{"compound": "gas-phase reaction Ru(C2H5)Cp(CO) + SiH3NHSiH3 → RuH(N(SiH3)2)(C2H5)Cp(CO)", "system": "second reactant: a molecular model of an imide bridge; surface modeled: silicon nitride", "method": "ωB97X-D3(BJ)", "remark": "a species has a lower, rearranged form", "Hirshfeld charge on Ru in the product [e]": 0.44}
{"compound": "gas-phase addition pathway from RuO4 + SiH4 to RuO2(SiH3O)(OH)", "method": "ωB97X-D3(BJ)", "Hirshfeld charge on Ru in the product [e]": 0.91, "Hirshfeld charge on Si in the product [e]": 0.38}
{"compound": "gas-phase oxidative addition Ru(chd)(CO)2 + SiH2Cl2 → Ru(SiH2Cl)(chd)Cl(CO)2", "system": "chd: 1,3-cyclohexadiene", "method": "ωB97X-D3(BJ)", "Hirshfeld charge on Ru in the product [e]": 0.24}
{"compound": "formation of Ru(SiH2Cl)Cl(CO)4 from Ru(CO)4 and SiH2Cl2 by gas-phase oxidative addition", "method": "ωB97X-D3(BJ)", "Hirshfeld charge on Ru in the product [e]": 0.22}
{"compound": "gas-phase reaction Ru(C2H5)Cp(CO) + SiH3OH → RuH(OSiH3)(C2H5)Cp(CO)", "system": "second reactant: a molecular model of a lone silanol, in its smallest model; surface modeled: silica", "method": "ωB97X-D3(BJ)", "remark": "a species has a lower, rearranged form", "Hirshfeld charge on Ru in the product [e]": 0.45}
{"compound": "oxidative addition step from Ru(dmbd)(CO)2 and CH3CH2I to Ru(C2H5)(dmbd)I(CO)2 (gas phase)", "system": "dmbd: 2,3-dimethylbutadiene", "method": "ωB97X-D3(BJ)", "Hirshfeld charge on Ru in the product [e]": 0.32}
{"compound": "gas-phase reaction Ru(C2H5)Cp(CO) + HOSiH2OSiH2OH → RuH(OSiH2OSiH2OH)(C2H5)Cp(CO)", "system": "second reactant: a molecular model of a pair of neighbouring silanols; surface modeled: silica", "method": "ωB97X-D3(BJ)", "remark": "a species has a lower, rearranged form", "Hirshfeld charge on Ru in the product [e]": 0.45}
{"compound": "gas-phase reaction Ru(C2H5)Cp(CO) + SiF(OH)(OSiH3)2 → RuH(OSiF(OSiH3)2)(C2H5)Cp(CO)", "system": "second reactant: a molecular model of a silanol beside a fluoride; surface modeled: silica", "method": "ωB97X-D3(BJ)", "remark": "a species has a lower, rearranged form", "Hirshfeld charge on Ru in the product [e]": 0.45}
{"compound": "oxidative addition step from Ru(dmbd)(CO)2 and H2O to RuH(dmbd)(OH)(CO)2 (gas phase)", "system": "dmbd: 2,3-dimethylbutadiene", "method": "ωB97X-D3(BJ)", "remark": "a species has a lower, rearranged form", "Hirshfeld charge on Ru in the product [e]": 0.32}
{"compound": "gas-phase reaction RuO4 + SiF(OH)(OSiH3)2 → RuO3(OSiF(OSiH3)2)(OH)", "system": "second reactant: a molecular model of a silanol beside a fluoride; surface modeled: silica", "method": "ωB97X-D3(BJ)", "remark": "a species has a lower, rearranged form", "Hirshfeld charge on Ru in the product [e]": 1.08}
{"compound": "gas-phase oxidative addition Ru(PhEt) + SiH4 → RuH(PhEt)(SiH3)", "system": "PhEt: ethylbenzene", "method": "ωB97X-D3(BJ)", "Hirshfeld charge on Ru in the product [e]": 0.25}
{"compound": "formation of RuH(C6H6)(OH) from Ru(C6H6) and H2O by gas-phase oxidative addition", "method": "ωB97X-D3(BJ)", "Hirshfeld charge on Ru in the product [e]": 0.34}